Formula; Space group; Method; V/N [Å^3/atom]
intermetallic TiPt4Zn3; Pmma; r2SCAN; 14.5